| formula | symmetry | case | functional | result |
|---|---|---|---|---|
| rhombohedral Ni₂CuSn₃ | R3̄c | - | PBEsol | average DOS within approximately ±0.4 eV of the Fermi level 0.468 states/eV per atom; Voigt–Reuss–Hill shear modulus 48.77 GPa; E_Hill 128.6 GPa; C11 162.9 GPa; C12 101.0 GPa; C13 88.08 GPa |
| orthorhombic GeSi₅C₅Sn | Pmm2 | - | PBEsol | average DOS within approximately ±0.4 eV of the Fermi level 0.128 states/eV per atom |
| trigonal Al₂W₃Ti₃C₄ | P3m1 | +0.8% axial strain in the [0001] direction | LDA | average DOS within approximately ±0.4 eV of the Fermi level 0.375 states/eV per atom; total energy per atom referenced to zero strain 0.748 meV/atom; axial stress under uniaxial loading (tensile positive) 2.569 GPa |
| Mg2VSb3 | Cmc21 | on the lattice of Mg2PSb3 | r2SCAN | average DOS within approximately ±0.4 eV of the Fermi level 0.621 states/eV per atom; spin polarisation near the Fermi level 6.57 %; largest local spin magnetic moment μ_spin 2.361 Bohr magnetons |